Computed values

transition-state theory on ωB97M-V//r²SCAN+rVV10 predicts that the reaction O-Ni(acac)* + H2O → O-Ni(OH)* + Hacac (co-reactant's ligand exchange; following O-H* + Ni(acac)2 → O-Ni(acac)* + Hacac; the grafted Ni is bonded to one O and one OH of the surface) on OH-terminated α-cristobalite SiO2(101), 4.9 single SiOH/nm² (periodic surface cell, 1.63 nm²) (remark: r2SCAN+rVV10 missed its lab check on barriers; the products lie above the transition state; the saddle may be that of another motion) has a log rate (base 10, s⁻¹ per free site) with the gas at 1 Torr as the initial state, at 100 °C of -10.4, a log rate (base 10, s⁻¹ per free site) with the gas at 1 Torr as the initial state, at 200 °C of -7.8, a log rate (base 10, s⁻¹ per free site) with the gas at 1 Torr as the initial state, at 300 °C of -6.1, a log rate (base 10, s⁻¹ per free site) with the gas at 1 Torr as the initial state, at 400 °C of -4.8, a log₁₀ of the first-order rate constant for reaction from the adsorbed state, in s⁻¹, at 100 °C of -10.3 and a log₁₀ of the first-order rate constant for reaction from the adsorbed state, in s⁻¹, at 200 °C of -5.4.